First-principles data

GGA-PBEsol run on trigonal ordered In₀.₅Al₀.₅N (#156), +0.8% (0001) biaxial strain finished: average volume per atom = 13.1 Å^3/atom
GGA-PBE run on D022 NbAl3 (I4/mmm), +2% uniaxial strain along [110] finished: average volume per atom = 16.3 Å^3/atom